First-principles data

- WMo2S6 (space group Cm), -1.5% biaxial strain in the (001) plane: PBE+D3(BJ) (remark: doubtful) mean electron mass 0.54 m_e
- spinel Y₂CdSe₄ (space group Fd3̄m): GLLB-SC mean electron mass 0.20 m_e
- B₂NP (space group P4̄m2): WC mean electron mass 0.25 m_e
- Zr₅MgBa₄O₁₅ (space group Cmmm): DFT-PBE mean electron mass 0.83 m_e
- PbRbI₂Br (space group Pmmm), at 2 GPa: DFT-PBEsol mean electron mass 0.22 m_e
- AlGaIn₃P₅ (space group R3m): DFT-PBEsol mean electron mass 0.10 m_e
- Ti₂ZrPb₃O₉ (space group Pm): DFT-r2SCAN (remark: doubtful) mean electron mass 1.09 m_e
- Se₃Cl₂ (space group P2₁/c): GLLB-SC (remark: doubtful) mean electron mass 1.00 m_e
- Al4N3F3 (space group C2), -2% biaxial strain in the (001) plane: DFT-r2SCAN mean electron mass 0.40 m_e
- SnGeO₄ (space group Pmn2₁): DFT (LDA) mean electron mass 0.20 m_e
- Cu₈O₂SeS (space group F4̄3m), -2% biaxial strain in the (001) plane: DFT-PBEsol mean electron mass 0.19 m_e
- GaInN₂ (space group P3m1), at 6 GPa: DFT-PBE mean electron mass 0.06 m_e
- K₂Sb₄S₇ (space group C2/c): MS2 mean electron mass 0.67 m_e
- AlGaBN₃ (space group P3m1), at 2.5 GPa: DFT-PBEsol mean electron mass 0.40 m_e
- LiLa4AuO8 (space group Cmmm), +4.5% uniaxial strain along [001]: DFT-PBEsol mean electron mass 1.19 m_e
- GeHf₂N₄ (space group P2₁/m): DFT-PBE mean electron mass 0.42 m_e
- TiHfSr₃O₇ (space group I4mm): DFT-PBEsol mean electron mass 0.65 m_e
- aluminum(III) oxide (space group P3₁21): DFT-PBEsol mean electron mass 0.40 m_e
- SnZrPb₂O₆ (space group P4mm), +1% biaxial strain in the (110) plane: DFT-PBEsol mean electron mass 0.40 m_e
- Cd₂PbS₃ (space group Cc), -3.6% uniaxial strain along [010], other dimensions held: DFT-PBEsol mean electron mass 0.72 m_e
- ZnGeN2 (space group R-3m): DFT-PBE mean electron mass 0.41 m_e
- AlGaNP (space group Cm), -2% biaxial strain in the (010) plane: DFT-PBEsol mean electron mass 0.17 m_e
- In₂LuScO₆ (space group P3̄m1): WC mean electron mass 0.28 m_e
- matlockite PbFCl, +3% biaxial strain in the (001) plane: WC mean electron mass 0.45 m_e
- AgScRb₂Br₆ (space group Fm3̄m): rSCAN mean electron mass 0.52 m_e
- cadmium dibromide, two-dimensional (2D) nanosheet, on the lattice of HgBr2: PBE+D3(BJ) mean electron mass 0.61 m_e
- CdPbS₂ (space group P3m1), at 2 GPa: DFT-PBE mean electron mass 0.40 m_e
- 4H-SiC (space group P63mc), -1.6% biaxial strain in the (0001) plane: GFN1-xTB (tight binding) mean electron mass 0.53 m_e; vs experiment: unstrained SiC (4H, P63mc): electron mass = 0.4 m_e (per valley with 3 valleys, used for Richardson constant on (0001))
- Mg₂GeSiO₆ (space group Cc): WC mean electron mass 0.41 m_e
- Na2ZnSiO4 (space group Pc), -2.4% biaxial strain in the (001) plane: revPBE mean electron mass 0.43 m_e
- SnHf₂Pb₃O₉ (space group P4/mmm): DFT-r2SCAN (remark: doubtful) mean electron mass 0.30 m_e
- GaBAsP (space group R3m): rev-vdW-DF2 mean electron mass 0.31 m_e